the gas-phase dissociative ionization e⁻ + MoCl3(OEt) → MoCl2(OEt) + Cl⁺ + 2 e⁻ was studied in CCSD(T)//ωB97X-D3(BJ) (remark: not checked against measurements), where its thermochemical onset at 0 K equals 16.24 eV. Within r²SCAN + harmonic transition-state theory, interstitial iodine diffusion in TiAl$_3$ in No. 139 (minimum-energy state with I replacing and expelling an Al atom, fastest crystallographic direction, almost isotropic) (remark: not checked against measurements; the lowest interstitial has a host atom off its site, which may take a high barrier to reach; a lower, broken-up form of the interstitial isn't counted; the small cell strains the saddle, raising its energy; one saddle of the network is mostly a move of host atoms, with an assumed prefactor; a lower path may have been missed; most of the impurity would be trapped at vacancies, so a measured diffusivity would be lower; reaching this path from the most stable site may cost more) is found to have a log10 diffusivity (m²/s, T = 100 °C) of -38.3, a log10 diffusivity (m²/s, T = 400 °C) of -24.3, a log10 diffusivity (m²/s, T = 800 °C) of -17.8, a diffusion E$_a$ (local Arrhenius slope, 400 °C) of 2.32 eV and a log10 of the diffusion pre-exponential factor D$_0$ (m²/s) at 400 °C of -6.9. Au substituting for Al at the Al core of a 30° Shockley partial in AlSb in No. 216 (Burgers vector 1/6⟨112⟩, line along ⟨110⟩, glide plane (111), core structure: glide set, with its core atoms paired along the line, one defect per 17.5 Å of line) was studied in r2SCAN meta-GGA (remark: this method missed its lab check in Si), where its dislocation binding energy for a Fermi level 0.14 eV above the valence band maximum, positive if attractive equals 1.37 eV and its dislocation binding energy for a Fermi level 1 eV above the valence band maximum, positive if attractive equals 0.34 eV. Within harmonic transition-state theory on r²SCAN+rVV10//rev-vdW-DF2, the reaction Ir(EtCp)(chd)* → Ir(chd)* + (EtCp)* on Ir(211) precovered with 7.7 NH per nm² (1.82 nm² cell, chd: 1,3-cyclohexadiene) (remark: the same calculation in rev-vdW-DF2 missed its lab check on clean surfaces' barriers; an adsorbate's ring lies on the surface, and has nearly left its metal; may be too fast, as any rise to the separated fragments isn't counted) is found to have a 200 °C forward rate constant, log10(k/s⁻¹) of 9.4, a 300 °C forward rate constant, log10(k/s⁻¹) of 10.2 and a 400 °C forward rate constant, log10(k/s⁻¹) of 10.7. The etch step *AsH + HBr(g) → Br (on 1 In) + *AsH-H (HBr splitting its H-Br bond; once the site has reacted with 1 HBr) on bare In0.5Ga0.5As(110) (1.46 nm² cell) was studied in RPBE//r²SCAN+rVV10 (remark: not checked against measurements; a barrierless path may exist; a lower path may exist; the alloy is an ordered stand-in), where its E$_{act}$ (adsorbed reactants → TS) equals 0.78 eV, its barrier height relative to the separated reactants equals 0.64 eV and its reverse activation barrier equals 0.57 eV. The band of the in-plane vibration of H bonded to three Mo (mixed with the up-and-down vibration of H bonded to three Mo; 2 modes per cell) at the reacting site after the step Me* → CH2* + H* (earlier: Me is adsorbed alone) on Mo(110) with no preadsorbed species (lateral cell size 1.1 nm²) was studied in r²SCAN+rVV10 (remark: not checked against measurements; the product may have lower forms), where its out-of-plane IR intensity per cell equals 0.4 km/mol. Within r2SCAN meta-GGA, an O atom (bonded to 1 In, 1 Ga and 1 Zn; 3.46 Å from the defect) at an O vacancy (charge +2; the missing O was bonded to 1 In, 2 Ga and 1 Zn; nearest metals In at 2.3 Å, Ga at 2.3 Å, Ga at 2.4 Å, Zn at 2.9 Å and Ga at 3.0 Å) in amorphous 3:2:1 indium-gallium-zinc oxide (remark: such values missed their lab check; a learned potential made the glass; the sign means little, as η is near 1) is found to have an electric quadrupole coupling constant C_Q of the O-17 nucleus of 4.28 MHz and a quadrupole asymmetry parameter η of 0.91. Within LAK on r²SCAN geometries, an In atom (bonded to 5 O; 3.03 Å from the defect) at interstitial H (charge +1; as a hydroxyl; nearest metals In at 2.6 Å, In at 2.6 Å, In at 2.7 Å, Zn at 2.8 Å and Zn at 2.9 Å) in amorphous oxide of In and Zn in the atomic ratio 2:1 (remark: such values missed their lab check, which had only other elements; a learned potential made the glass) is found to have a nuclear quadrupole interaction constant C_Q(¹¹⁵In) of 92 MHz. A Ga atom (bonded to 4 O; 3.74 Å from the defect) at interstitial H (charge -1; as H on metal; nearest metals Ga at 1.7 Å, Zn at 1.8 Å, Ga at 2.2 Å, Zn at 3.0 Å and Ga at 3.1 Å) in amorphous oxide of Ga and Zn in the atomic ratio 2:1 was studied in r2SCAN meta-GGA (remark: such values missed their lab check; a learned potential made the glass; usually not the lowest form at this charge), where its NQCC C_Q for Ga-71 equals 13.2 MHz and its quadrupole asymmetry parameter η equals 0.84. An ordered monolayer of the phosphonic acid C12H11O3P (R-PO(OH)2 → RPO3H* + H*, R = biphenyl-4-yl, H* on a surface anion) on adsorbate-free wurtzite-structure ZnO(10$\bar{1}$0) (1-molecule cell, 2.98 molecules/nm²) was studied in r²SCAN+rVV10 on rev-vdW-DF2 geometries (remark: this kind of calculation missed its lab check; such changes were mostly too negative), where its ΔWF upon coating (vacuum-level offset, band bending not included) equals -0.47 eV. H interstitial close to the Si(111)/Si$_3$N$_4$ interface (2.4 Å from interface 1 into the Si, q = +1: bonded to 1 Si, q = -1: bonded to 1 Si) was studied in HSE06 hybrid DFT (remark: one site in one model; shallow levels aren't counted), where its charge state stable for all Fermi levels in the Si band gap equals 1 e. Within r²SCAN-D4/SMD//B3LYP-D4, the TiF$_3$-OSi(OH)$_3$ + HF$_2$⁻ reaction in water (Ti–O bond breaking, Ti silicate cluster model) (plus 3 explicit H2O, etchant conc. 1 M, route beginning with attachment of the incoming group to the metal) (remark: this method missed its lab check; the change with temperature is unreliable; the metal has fewer neighbors than in many solids, so may react far more easily than its film; the metal may hold too few waters; ωB97M-V's barriers on metals are below measured ones; forms with a further bridge, which can be much lower, were left out) is found to have a log10 of the Eyring rate constant per bond (s⁻¹) at 80 °C and 1 M etchant of 8.0. Within rev-vdW-DF2, an ordered monolayer of the phosphonic acid C11H23O3P (R-PO(OH)2 → RPO3H* + H*, R = undec-10-enyl, H* on a surface anion) on bare ($\bar{1}$11) surface of the monoclinic polymorph of ZrO$_2$ (1-molecule cell, 2.25 molecules/nm²) (remark: not checked against measurements; protons moved, so the layer isn't quite the equation's product) is found to have a SAM formation energy per molecule vs the unfunctionalized surface and gas-phase precursor (negative if exothermic) of -4.08 eV and an areal reaction energy ΔE/A (uncoated surface and gas as reference, ΔE < 0 favorable) of -9.2 eV/nm². The reaction Si-H* + VCl4 → Si-VCl3* + HCl (ligand exchange on a hydrogen-ended surface) on Si(100)-(2×1), with one H on each dimer atom (1.18 nm² cell) was studied in r²SCAN+rVV10 (remark: not checked against measurements), where its adsorption energy prior to reaction, negative for binding equals -0.39 eV, its reaction energy from separated reactants to separated products equals 0.64 eV, its E(adsorbed products) − E(separated reactants), before desorption equals 0.47 eV and its desorption energy of the gaseous product equals 0.17 eV. CH$_3$CH$_2$I(ads) → CH$_3$CHI(ads) + H(ads) on chd-precovered (1.9 nm⁻²) Ru(0001) (1.59 nm² cell, chd: 1,3-cyclohexadiene) was studied in rev-vdW-DF2 (remark: this method missed its lab check on clean surfaces' barriers; any barrier to entering the layer is left out; only an estimate, as no saddle converged; further bonds break past the saddle; the top lies below the separated reactants or products), where its apparent activation barrier, referenced to the gas-phase reactant equals -0.62 eV. Within optB88-vdW//rev-vdW-DF2, the reaction Ni(iPr-amd)2* + H* → Ni(iPr-amd)* + HiPr-amd* on Si-terminated NiSi2(111) (HiPr-amd: N,N'-diisopropylacetamidine, iPr-amd: N,N'-diisopropylacetamidinate) (remark: this method puts whole depositions too far uphill) is found to have a reaction energy relative to isolated adsorbed species, without coadsorbate interactions of -1.46 eV. Within HSE06 hybrid DFT, Tc on Al's site in alpha-Al2O3 in R-3c (charge 0, spin 1, about C1 symmetry, nucleus: Tc with 6 O at 2.00 to 2.06 Å, part of the defect and with the most spin) (remark: not checked against measurements) is found to have a C$_Q$(⁹⁹Tc) of -56.9 MHz and a η of 0.23. A Cl atom (in Cl4W; bonded to W, and to Ni of the surface; Cl-W 2.31 Å, Cl-surface Ni 2.29 Å) of reacted WCl5 (split into Cl4W (on Ni and Si) and Cl (on Si)) on clean (010) face of orthorhombic NiSi (Pnma, shortest axis b) (coverage 0.89 × 10¹⁴ cm⁻²) was studied in r²SCAN ΔSCF on r²SCAN+rVV10 geometries (remark: its lab check passed, but had no case like this; the thin slab distorts; the surface is metastable, as it has a lower form; other products may be lower), where its Cl 2p3/2 BE (vs. E$_F$, one-point calibration to experiment) equals 199.08 eV. The etch step *Zn + *SH + HCl(g) → *Zn-Cl + H2S(g) (HCl turning SH into H2S; once the site has reacted with 1 HCl) on bare cubic zinc-blende ZnS(110) (lateral cell area of 1.22 nm²) was studied in r²SCAN+rVV10 (remark: not checked against measurements; a barrierless path may exist; a better way to the gas may need less; a higher saddle may lie on the way), where its overall barrier height with desorption, max(E$_j$ − E$_i$) for state j after state i equals 1.00 eV. InSb (F-43m) with Ge on 6.25% of the Sb sites (9.0×10²⁰ cm⁻³) (periodic array of neutral dopants, at the undoped r2SCAN+rVV10 lattice, no spin-orbit coupling) was studied in HSE06 on r²SCAN geometries (remark: this method missed its lab check), where its optical bandgap increase with E$_F$ lowered rigidly in the undoped host bands to give the same hole count equals 0.608 eV, its optical effective mass of the undoped host at the same hole concentration in the rigid-band approximation equals 0.393 m_e and its unscreened free-carrier plasma energy from rigid emptying of the undoped host's valence bands to the same hole concentration equals 1.78 eV. Within r²SCAN+rVV10, the reaction H2 → H* + H* (dissociative adsorption) on clean α-quartz SiO$_2$(0001) with its dangling bonds closed by Si-O-Si linkages (periodic cell with a 1.44 nm² cross section) (remark: not checked against measurements) is found to have an adsorption energy prior to reaction (negative values indicate binding) of -0.04 eV and an energy of reaction from the separated reactants to the product, minimized over the sites tried of 0.36 eV. Within r²SCAN+rVV10 on rescaled r²SCAN geometries, one P atom captured by the Zr monovacancy in ZrSi$_2$ in No. 63 (P neighbors: 2 Si + 5 Zr, one Si relocated (Si site → Zr site), incl. vacancy formation energy, μ(P) from P2(g), μ(Zr) from elemental Zr) (remark: not checked against measurements) is found to have an E$_{sol}$ (no ZPE) of 3.10 eV and a heat of solution with the ZPE correction calculated in r2SCAN of 3.13 eV. a free-standing (0001) film of hexagonal La$_2$O$_3$, space group P-3m1, 4 cation layers thick (hkl for a 3.9 × 3.9 × 6.1 Å cell, ε$_{biax}$ = -2%, bare) was studied in one-shot HSE06 on r²SCAN+rVV10 orbitals and geometries (remark: not checked against measurements), where its surface energy σ (mean of both faces, relative to the equally strained crystal) equals 0.62 J/m2, its energy relative to the bulk hexagonal (P-3m1) phase without strain equals 267.4 meV per cation and its energy of the equally strained crystal that it was cut from relative to the bulk hexagonal (P-3m1) phase without strain equals 17.2 meV per cation. Within r²SCAN+rVV10//rev-vdW-DF2, the NH$_2$NH adsorbate on the Rh(111) slab with a pre-existing adlayer of 1.9 Cp rings/nm² (simulation cell of 1.57 nm² in the surface plane) (remark: the same calculation in rev-vdW-DF2 missed its lab check on clean surfaces; the slab's lower magnetic state isn't used; the clean surface's cell may differ in width) is found to have a ΔE$_{ads}$ relative to the clean surface (positive = weaker adsorption) of 0.35 eV.